Computed values

Compound	Case	Theory	Remark	Built-in potential at zero displacement field (top minus bottom electron barrier) [V]
ferroelectric o-phase (Pca21) Hf₀.₅Zr₀.₅O₂ (111) layer between two grounded Ru (0001) contacts	6 cation planes thick, ordered alloy, hcp Ru strained to fit the film, abrupt single-domain model, polarization counted from cubic fluorite, with 1/2 O removed for each outermost cation at its top interface	TASK on r2SCAN+rVV10 geometries	not checked against measurements; such voltages were far off in lab checks, mostly with the wrong sign	-0.29